Calculated properties

At the MACE-MPA-0+D3(BJ) (machine-learned potential) level, ordered W0.5Mo0.5S2 [P-3m1] shows a mean atomic volume of 17.9 Å^3/atom.
At the PBE+D3(BJ) level, Se4SnZr [P2/m] shows a formation energy of -0.79 eV per atom.
According to DFT (PBEsol), a sheet of HfSSe has a hole effective mass mh* harmonically averaged over directions of 0.195 mₑ.
At the DFT-LDA level, AlBiO6Pb2 [P4/mmm] shows a computed VBM–CBM gap of 0.00 eV.
According to GFN1-xTB (tight binding), CGe2Si [P-4m2] ((100) in-plane biaxial strain of -1%) has a mean density of states in a window of roughly ±0.2 eV centred on EF of 0.093 states/eV per atom, a strain energy of 1.956 meV atom⁻¹ and an average in-plane stress (tensile positive) of -1.742 GPa.
According to EAM (force field), MoPt2Ta [Pmm2] has a minimum optical phonon frequency ω_min at the Γ point (imaginary modes negative) of -75.03 1/cm.
According to DFT (PBEsol), a sheet of NbSe2 (+3.6% biaxial strain in its plane) has a minimum optical phonon frequency ω_min at the Γ point (imaginary modes negative) of 120.6 1/cm.
At the DFT (PBEsol) level, CdS4Y2 thiospinel ((001) in-plane biaxial strain of +3%) shows a minimum optical phonon frequency ω_min at the Γ point (imaginary modes negative) of 50.85 1/cm.
When Ni0.75Pt0.25 (alloy) is measured, the saturation moment per atom is 0.44 μB. At the WC level, Ni3Pt [P-6m2] shows a net magnetization of 0.60 μB/atom.
At the DFT (PBE) level, SnSi4C5 [I-4m2] shows a stiffness matrix element C33 of 332.1 GPa, a stiffness matrix element C44 of 189.7 GPa, a polycrystalline Poisson's ratio ν (Hill average) of 0.183, a hardness (Vickers, empirical estimate) of 23.25 GPa, a longitudinal acoustic velocity (polycrystalline average) of 9.729 km s⁻¹ and a polycrystalline transverse sound velocity of 6.060 km s⁻¹.
According to DFT (PBEsol), Al2BiLuO6 [Fm-3m] (at 6 GPa) has a mean atomic volume of 9.9 Å^3/atom.
According to DFT (PBEsol), Co4MgS6 [R-3] has a computed VBM–CBM gap of 0.00 eV.
At the r2SCAN meta-GGA level, C2WZr [P-6m2] shows a stiffness matrix element C13 of 117.8 GPa, a stiffness matrix element C33 of 740.7 GPa, a stiffness matrix element C44 of 70.59 GPa, a polycrystalline Poisson's ratio ν (Hill average) of 0.295, a longitudinal acoustic velocity (polycrystalline average) of 6.524 km s⁻¹ and a polycrystalline transverse sound velocity of 3.519 km s⁻¹.
At the DFT-LDA level, ordered Zr0.4Ti0.6N [C2/m] ((001) in-plane biaxial strain of -0.75%) shows a mean atomic volume of 10.0 Å^3/atom.
At the PBE+D3 level, SnGeSe4 [P-3m1] shows a mean density of states in a window of roughly ±0.4 eV centred on EF of 0.286 states/eV per atom.
According to DFT (PBE), As3MnNaSr2 [Cm] has a lattice constant a of 13.83 Å, a lattice constant b of 9.268 Å, a cell parameter along the c axis of 11.85 Å and a conventional unit-cell parameter β of 106.4 °.
At the PBE+U level, F7FeInNa2 [Imma] shows a mean atomic volume of 14.6 Å^3/atom.
When unstrained AuMn (CsCl type, tetragonally distorted at room temperature, P4/mmm) is measured, the ordered moment is 4.6 μB (for Mn, extrapolated to 0 K). According to r2SCAN meta-GGA, β-AuMn ((111) in-plane biaxial strain of +3%) has a mean density of states in a window of roughly ±0.4 eV centred on EF of 0.432 states/eV per atom and a maximum spin magnetic moment on a single atom of 4.240 μ_B.
According to DFT (PBE), Si4Ta3Zr [Pmm2] has a lattice constant a of 3.440 Å, a lattice constant b of 7.894 Å, a cell parameter along the c axis of 4.896 Å, a theoretical density of 9.322 g/cm3 and an average distance from each atom to its closest neighbor of 2.660 Å.
According to HSE06@PBE, a sheet of ordered MoSe0.5S1.5 (remark: doubtful) has a VBM depth below vacuum of 5.67 eV.
According to r2SCAN meta-GGA, Br4CuKRb [I-4m2] (remark: doubtful) has an electron effective mass of 1.24 mₑ.
At the DFT (PBE) level, CoAl2 [P-3m1] shows a mean density of states in a window of roughly ±0.2 eV centred on EF of 0.585 states/eV per atom, a degree of spin polarisation around EF of -9.75 % and a maximum spin magnetic moment on a single atom of 0.644 μ_B.
According to r2SCAN meta-GGA, a sheet of PtS2Se2Sn has an electron effective mass of 0.47 mₑ.
At the DFT (PBE) level, Ru3Sb4 [C2/m] (ε_[010] = +0.75%, uniaxial) shows a mean density of states in a window of roughly ±0.2 eV centred on EF of 0.574 states/eV per atom.
At the SCAN level, SbTa2 [P63/mmc] shows a formation energy of 0.21 eV per atom.
According to DFT (PBEsol), ordered Sc0.6In0.4N [I4/mmm] ((110) in-plane biaxial strain of -0.75%) (remark: doubtful: the gap is so narrow that the bands may be inverted) has an electron effective mass of 0.23 mₑ.
At the RPBE level, a sheet of BrNV shows a net magnetization of 0.33 μB/atom.
In the lab, GaP (F-43m) shows a shear modulus of 56.5 GPa, a Young's modulus of 140 GPa, a C11 of 143.9 GPa (zinc blende), a C12 of 62.53 GPa (single crystal, 300 K) and a C44 of 70.5 GPa (single crystal, 298 K). According to DFT (PBEsol), gallium phosphide (GaP) has a modulus of rigidity (Hill average) of 53.54 GPa, a VRH Young's modulus of 132.9 GPa, a stiffness matrix element C11 of 135.4 GPa, a stiffness matrix element C12 of 60.41 GPa and a stiffness matrix element C44 of 67.95 GPa.
According to PET-OMAD-S+D3(BJ) (machine-learned potential), ordered In0.5Ga0.5Te [R3m] has a minimum optical phonon frequency ω_min at the Γ point (imaginary modes negative) of 37.23 1/cm.
At the rev-vdW-DF2 level, ordered CdTe0.5Se0.5 [P4/mmm] shows a mean density of states in a window of roughly ±0.2 eV centred on EF of 0.337 states/eV per atom, an average Fermi velocity of 4.625 10⁵ m/s, a modulus of rigidity (Hill average) of 25.09 GPa, a VRH Young's modulus of 65.58 GPa, a stiffness matrix element C11 of 88.49 GPa and a stiffness matrix element C12 of 49.62 GPa.
At the DFT (PBEsol) level, Sn2PbSi5 [P-42m] shows a mean density of states in a window of roughly ±0.2 eV centred on EF of 0.024 states/eV per atom, a polycrystalline Poisson's ratio ν (Hill average) of 0.250, a longitudinal acoustic velocity (polycrystalline average) of 4.927 km s⁻¹, a polycrystalline transverse sound velocity of 2.845 km s⁻¹ and a θD^el of 319.4 K.
According to DFT (PBE), ordered In0.25Al0.75P0.5As0.5 [Pm] ((001) in-plane biaxial strain of +2.4%) has an electron effective mass of 0.14 mₑ.